First-principles data

We ran PBEsol on rescaled r²SCAN geometries on He trapped at a vacancy of V in VSi2 [P6222] (He next to 10 Si and 4 V) (remark: not checked against measurements) and found that its binding energy of interstitial helium to the vacancy excluding ZPE (positive for attraction) is 3.63 eV and its He–vacancy binding energy (relative to interstitial He, positive for attraction, with r2SCAN ZPE correction) is 3.64 eV.